First-principles data

- manganese at the Σ13 (320) symmetric tilt boundary about the [001] axis in fcc copper, solute coverage 1.45 atoms/nm²: r2SCAN (remark: this method missed its lab check) lowest segregation energy E_seg,min with respect to the most stable solute site in bulk Cu (negative if bound) -0.43 eV